Computed values

1. A-La2O3, C_O, q = 0, S = 1, O site with 6 La neighbors at an average of 2.73 Å, approximate C2h symmetry: DD-PBE0 on HSE06 geometries (remark: such values missed their lab check; not corrected for spin contamination; values under 150 MHz may be the supercell's) D_SS 18210 MHz, absolute value of the rhombic ZFS parameter E (spin-spin part) 51 MHz
2. zinc-blende GaP (F-43m), S on P's site next to a vacancy of Ga, charge 0, spin 1, about C3v symmetry: hybrid DFT (HSE06) (remark: such values missed their lab check; not corrected for spin contamination) D_SS 873 MHz, absolute value of the rhombic ZFS parameter E (spin-spin part) 0.00 MHz
3. alpha-Al2O3, N_O–Mg_Al, Q = 0, S = 1, ~C1: r²SCAN on HSE06 geometries (remark: such values missed their lab check; not corrected for spin contamination) D_SS 41123 MHz, absolute value of the rhombic ZFS parameter E (spin-spin part) 582 MHz
4. diamond cubic Si (Fd-3m), vacancy of Si next to interstitial Li, charge +1, spin 1, about C3v symmetry: DD-PBE0 on HSE06 geometries (remark: such values missed their lab check; not corrected for spin contamination) D_SS 1044 MHz, absolute value of the rhombic ZFS parameter E (spin-spin part) 0.00 MHz
5. cubic C (Fd-3m, #227), In_C, +1 charge state, spin-1, near-C_3v symmetry: hybrid DFT (HSE06) (remark: such values missed their lab check; not corrected for spin contamination) D_SS 1752 MHz, absolute value of the rhombic ZFS parameter E (spin-spin part) 0.00 MHz
6. bixbyite In2O3 (Ia-3), N on O's site next to N on O's site, charge +2, spin 1, about C2 symmetry: r²SCAN on HSE06 geometries (remark: such values missed their lab check; not corrected for spin contamination) D_SS 21068 MHz, absolute value of the rhombic ZFS parameter E (spin-spin part) 190 MHz